Compound  Symmetry  Functional  Density [g/cm³]  Mean distance to the nearest neighbour [Å]  Lattice constant a [Å]  Lattice constant c [Å]  Mean distance from the Sn site to its 6 nearest neighbours [Å]
CdSnSe2  P4/mmm, tetragonal  r2SCAN meta-GGA  6.469  2.923  4.133  5.846  2.923